Calculated properties

clean Ta(110), N atom (bonded to 5 Ta of the surface) of adsorbed atomic N, at a coverage of 0.81/nm²
functional: r²SCAN ΔSCF on r²SCAN+rVV10 geometries
N 1s core-level binding energy relative to EF (calibrated against one experimental peak): 397.08 eV

N₂H₄* → NH₂NH* + H* on Ru(0001) already carrying 2.9 × 10¹⁴ CH₂CHCH₂/cm², cell cross-section 1.02 nm^2
functional: optB88-vdW//rev-vdW-DF2
remark: the same calculation in rev-vdW-DF2 missed its lab check on clean surfaces' barriers
forward activation barrier from the adsorbed reactant: 0.77 eV
reverse activation energy relative to the separately adsorbed products: 1.59 eV
ETS(covered) − ETS(clean), both relative to the gas phase: 0.44 eV

reaction cyclo[CH(SiI)CHCHCHCH]* → (Cp)* + SiI* on Co/Si-terminated CoSi₂(110)
functional: rev-vdW-DF2
Si–C distance in the transition state, breaking bond: 2.67 Å
magnitude of the imaginary frequency at the transition state in the rigid-slab approximation: 103 cm-1
net adsorbate charge at the transition state from Bader analysis: -0.49 e
ZPE correction to the forward barrier: -0.05 eV

Si(100)-(2×1):Br with one Br on each dimer atom, etch step (*Si)2SiBr2 + Cl(g) → (*Si)SiBr2Cl + *Si• (Cl• breaking the Si-Si back bond; once the site has reacted with 1 Br2), 1.18 nm^2 surface supercell
functional: rev-vdW-DF2//r²SCAN+rVV10
remark: r2SCAN+rVV10 missed its lab check on barriers; includes the strain of a crowded layer; its electronic state is in doubt; one ligand starts as a bridge to another atom; other bonds change too; semilocal DFT tends to lower or remove radicals' barriers
forward activation barrier starting from the adsorbed reactant: 0.25 eV
activation barrier in the reverse direction: 1.59 eV

gaseous BCl2(SMe), name: dichloro(methanethiolato)borane
functional: binary-encounter-Bethe (BEB) theory on Hartree-Fock orbitals with an ωB97M-V threshold
remark: this method missed its lab check
maximum total electron-impact ionization cross section: 13.8 Å²

amorphous In-Zn oxide (In:Zn = 1:1), O atom (neighbours Zn at 1.95 Å (which has 4 O), In at 2.07 Å (5 O), In at 2.13 Å (5 O); 3.56 Å from the defect) at an O vacancy (charge 0; the missing O was bonded to 1 In and 3 Zn; nearest metals In at 1.5 Å, Zn at 1.9 Å, Zn at 2.2 Å, Zn at 2.9 Å and Zn at 3.3 Å)
functional: LAK with a full core hole on r²SCAN geometries
remark: such values missed their lab check; a learned potential made the glass
chemical shift of the O K absorption edge onset vs. the same atom with the defect absent: -0.44 eV
ΔE_centroid (O K-edge XAS, relative to the same atom without the defect): -0.06 eV

Si-C bond breaking by HF₂⁻ in the water-solvated Si(OH)₃-CH₃ cluster model of a low-permittivity organosilicate, explicit solvation by 4 further H2O, 1 mol dm⁻³ etchant, direct mechanism involving no adduct, as an alternative to the lowest route found
functional: LC-ωPBE-D3(BJ)/SMD//B3LYP-D4
remark: this method missed its lab check
overall free-energy barrier ΔG‡ (25 °C, largest climb from the reactants or any earlier minimum): 164.0 kJ mol⁻¹

monoclinic O₂Zr (space group P2₁/c, monoclinic), complex formed by an O vacancy defect and substitutional Nb on the Zr site (v_O–Nb_Zr), charge +2, spin 1/2, on the O site with 3 Zr at a mean 2.09 Å, about C1 symmetry, nucleus: O with 1 Nb at 1.93 Å and 2 Zr at 2.18 to 2.24 Å, 1.93 Å from the atom with the most spin
functional: r²SCAN on HSE06 geometries
remark: the sign means little, as η is near 1
CQ(¹⁷O): 1.66 MHz

polar orthorhombic (Pca21) HfO2 with Sc on 6.25% of the cation sites and H on 3.12% of the anion sites, stress-free, one quasi-random Hf30Sc2O62H2 cell
functional: r2SCAN
remark: not checked against measurements
K_VRH: 216 GPa
arithmetic mean of the Voigt and Reuss shear moduli: 114 GPa

Pt interstitial in a-Ti₄₂Si₈N₅₀, atom relaxed after insertion at the largest voids, unweighted mean over sites
functional: PBEsol on r²SCAN geometries
remark: the same calculation in r2SCAN missed its lab check; a learned potential made the glass; the glass settled further at some sites; single hops understate the barrier to diffusion
minimum single-hop barrier: 1.64 eV
solution energy at the transition state of the lowest-barrier hop (bulk Pt reference): 1.14 eV

Nb (space group Im-3m), Be on Nb's site
functional: r2SCAN
remark: the same calculation in PBEsol missed its lab check
triply degenerate eigenvalue of the elastic dipole tensor (> 0 for dilatation of the crystal): -8.1 eV

amorphous Hf₀.₅Zr₀.₅O₂ film on amorphous SiO₂, Si atom (bonded to 3 O at 1.66 to 1.70 Å and 1 Zr at 2.88 Å; 1.4 Å from the defect's centre; 0.9 Å into the amorphous SiO2 from the interface) at an O vacancy (charge 0; 0.3 Å into the amorphous Hf0.5Zr0.5O2 from the interface) in a stack
functional: HSE06
remark: one small model of the interface
IAO-derived net atomic charge q(Si) in the ground state: 1.02 e

Si–Si bond oxidation by H₂O₂ in the presence of NH₃ in water (Si(SiH₃)₂F-SiH₃ cluster model of Si), stepwise oxidation by 1 molar preassociated etchant with 3 added explicit waters
functional: B3LYP-D4/C-PCM
remark: this method missed its lab check
ΔG at 25 °C from the lower to the upper of the two points defining the ωB97M-V barrier: 34.4 kJ mol⁻¹

bare In₀.₅Ga₀.₅As(110) surface, N atom (bonded to 2 C, and to Ga of the surface) of intact adsorbed pyridine, at a coverage of 0.69/nm²
functional: r²SCAN on r²SCAN+rVV10 geometries
remark: the alloy is an ordered stand-in; less sure, as electrons probably drifted into a level that the hole pulls down
QTAIM charge of N in the presence of the core hole, including the hole's charge: -1.25 e
gain in QTAIM electron population of the adsorbate due to the core hole (exaggerates the charge transfer): 0.46

hydroxylated α-Al2O3(0001), with 15.3 bridging OH per nm², Al atom (in C4H10AlO2; bonded to 2 O, and to 3 O of the surface) of the adsorbed product of the step O-AlMe(OiPr)* + H2O2 → O-Al(OMe)(OiPr)* + H2O (earlier: AlMe2(OiPr) monomer binds at O-H and loses Me as CH4), coverage 0.73 per nm²
functional: PBEsol ΔSCF on r²SCAN+rVV10 geometries
remark: its lab check passed, but had no case like this; its calibration, in a metal, may not carry over; the product may have lower forms
Al 2p3/2 BE (vs. E_vac of the adsorbate-free surface, one-point calibration to experiment): 77.46 eV

diamond-cubic Ge (space group Fd-3m, cubic), complex formed by Si at a substitutional site and S at a substitutional site (Si_Ge–S_Ge), at the measured lattice, charge +1, spin 1/2, about Cs symmetry, nucleus: Si with 1 S at 2.26 Å and 3 Ge at 2.39 to 2.43 Å, part of the defect, 4.2 Å from the atom with the most spin
functional: r²SCAN on HSE06 geometries
remark: the isotropic part lacks core polarization
isotropic HFCC of ²⁹Si: -1.00 MHz
silicon-29 dipolar hyperfine coupling constant (A∥ − A_iso)/2: -1.26 MHz

an extra C atom in amorphous Ta4N, in one cell, at the most stable site, with nearby atoms Ta 2.12, Ta 2.14, Ta 2.31, Ta 2.32, Ta 2.32, Ta 2.52 Å away, without zero-point energy
functional: r2SCAN
remark: not checked against measurements; a learned potential made the glass
lowest-energy-site solution energy per atom vs. diamond: -1.70 eV

Si DB with Si_2O backbonding near the HfO₂/Si(001) interface, 0.6 Å into the Si from interface 2, the lower (001) face of Si against HfO2, total charge 0, reaction: among the atoms of Si-F + H2O, a step that breaks Si-F, Hf-O, O-Hf, Hf-O and O-H and forms Si-O, O-Hf, O-H, Hf-F and Hf-O
functional: r²SCAN+rVV10 + transition-state theory with a kT/h prefactor
remark: one path at one site in one model; a more direct path may be much lower; an end point may not be fully relaxed; the products have a lower arrangement; not checked against measurements
log10 kr (s⁻¹, ZPE-corrected, T = 125 °C): 7.4
log10 kr (s⁻¹, ZPE-corrected, T = 400 °C): 9.9

Ag interstitial in a-TiO₂, charge state +2, ground-state site in each structural model, averaged over models
functional: r2SCAN
remark: this method missed its lab check; a learned potential made the glass; charge or spin leaves the guest in some cells
minimum interatomic distance to Ag: 2.08 Å

cubic GaP, complex formed by a Ga vacancy defect and substitutional Te on the P site (v_Ga–Te_P), charge +1, spin 3/2, about C3v symmetry, nucleus: P with 3 Ga at 2.35 to 2.37 Å, with the most spin, mean of 3 alike
functional: DD-PBE0 on HSE06 geometries
remark: the ground state is unsure; the isotropic part lacks core polarization
A_iso(³¹P): 88.5 MHz
dipolar ³¹P hyperfine coupling T (A∥ = A_iso + 2T): 65.3 MHz

Si₃W₅ (space group I4/mcm, tetragonal), complex formed by a W vacancy defect and an interstitial N atom (v_W–Nᵢ), vacancy on the 16k W site, in a hole beside the vacant site
functional: PBEsol + defect scattering theory
remark: not checked against measurements; spin-orbit coupling would change it
direction-averaged residual resistivity per atomic percent in the dilute limit: 60.2 μΩ cm per at.%

amorphous In-Ga-Zn oxide (In:Ga:Zn = 1:3:6), O atom (bonded to 1 In and 3 Zn; 3.05 Å from the defect) at an O vacancy holding two H (charge 0; as two H on metals; the missing O was bonded to 4 Zn; nearest metals Zn at 1.8 Å, Zn at 2.1 Å, Zn at 2.4 Å, Zn at 2.8 Å and Ga at 3.4 Å)
functional: r2SCAN
remark: such values missed their lab check; a learned potential made the glass
oxygen-17 quadrupolar coupling C_Q: -1.66 MHz
electric field gradient asymmetry parameter: 0.72

Ge substituting for Cu at the (101)[010] symmetric tilt grain boundary in θ-CuAl2, substituting for Cu on the boundary plane, one solute atom per 0.92 nm²
functional: r2SCAN
remark: not checked against measurements; a lower structure of the clean boundary exists
E_seg relative to a substitutional site in bulk CuAl₂ (negative if bound): -0.08 eV

Cd-doped layered hexagonal ZnO (25% of cation sites, layers held flat), epitaxially strained to the (0001) plane of the wurtzite phase at +2% biaxial strain, single Zn₃₆Cd₁₂O₄₈ SQS
functional: HSE06 on r²SCAN+rVV10 geometries
remark: not checked against measurements
highest occupied level with respect to that of the wurtzite film, using the anions for alignment: 0.11 eV
conduction band minimum relative to that of the wurtzite film, aligned at the anions: 0.32 eV

baddeleyite-type HfO₂, substitutional Lu on the Hf site (Lu_Hf), charge +1, spin 1, about C1 symmetry, nucleus: Hf with 7 O at 2.05 to 2.19 Å, 3.84 Å from the atom with the most spin
functional: HSE06
remark: a lower, rearranged state exists; the isotropic part lacks core polarization
Hf-177 isotropic HFCC: -10.2 MHz
dipolar ¹⁷⁷Hf hyperfine coupling constant T (A∥ = a_iso + 2T): 0.37 MHz

Au on Ta's site in amorphous TaB2, mean over sites
functional: r2SCAN
remark: a learned potential made the glass
Au Bader charge: -0.44 e
Bader region volume of the Au atom: 17.2 Å3
Au magnetic moment: 0 μ_B
minimum interatomic distance to Au: 2.18 Å

gaseous RhOCl2, name: dichlorooxorhodium
functional: G0W0@ωB97X-D3(BJ)//ωB97X-D3(BJ)
remark: not checked against measurements
ionisation energy of occupied level 13, counted from the highest, degenerate levels grouped: 14.8 eV
ionisation energy of occupied level 14, counted from the highest, degenerate levels grouped: 16.3 eV
ionisation energy of occupied level 15, counted from the highest, degenerate levels grouped: 16.5 eV
ionisation energy of occupied level 16, counted from the highest, degenerate levels grouped: 16.8 eV
ionisation energy of occupied level 17, counted from the highest, degenerate levels grouped: 25.3 eV
ionisation energy of occupied level 18, counted from the highest, degenerate levels grouped: 30.0 eV

C (space group Fd-3m), Na on C's site, charge -2, spin 1/2, about C3v symmetry, nucleus: Na with 12 C at 1.86 to 2.57 Å, part of the defect, 1.86 Å from the atom with the most spin
functional: PBEsol on HSE06 geometries
remark: not a gapped ground state in this method; the isotropic part lacks core polarization
isotropic part of the sodium-23 hyperfine tensor: -5.20 MHz
²³Na axial hyperfine parameter b (with A∥ = a + 2b): 13.4 MHz

(CH₃)₃CNH₂ adsorbate on the Hf/N-terminated HfN(100) facet
functional: detailed balance with unit sticking on optB88-vdW//rev-vdW-DF2
remark: the same calculation in rev-vdW-DF2 missed its lab check on binding energies
log10 of the rate constant for desorption in s⁻¹ at 200 °C: 2.9
log10 of the rate constant for desorption in s⁻¹ at 300 °C: 5.3
log10 of the rate constant for desorption in s⁻¹ at 400 °C: 6.9

SiH₃Cl on the Si-terminated (112) surface of tetragonal MoSi₂ bearing 2.4 (CH₃)₃CN species per nm², cell cross-section 1.65 nm^2
functional: rev-vdW-DF2
adsorbate Si–H bond length: 1.49 Å
adsorbate Si–Cl bond length: 2.08 Å

a single H adatom on Ag(100)
functional: transition-state theory on r²SCAN+rVV10
remark: this method missed its lab check on barriers; only a scale, as the barrier is under 3 kT
hopping rate per path in the easiest direction at 25 °C: 3.7e+10 s⁻¹
hopping rate per path in the easiest direction at 100 °C: 9.1e+10 s⁻¹
hopping rate per path in the easiest direction at 250 °C: 2.4e+11 s⁻¹
hopping rate per path in the easiest direction at 400 °C: 3.9e+11 s⁻¹

reaction Ru(PF3)2* → Ru(PF3)* + PF3* on Ru/Si-terminated CsCl-type RuSi(110) precovered with 6.2 P per nm², cell cross-section 0.97 nm^2
functional: r²SCAN+rVV10//rev-vdW-DF2
remark: this method puts whole depositions too far uphill; the surface itself rearranges; the layer rearranges into a higher form than its reference, and a lower one may exist
reaction energy with each species adsorbed separately: 0.25 eV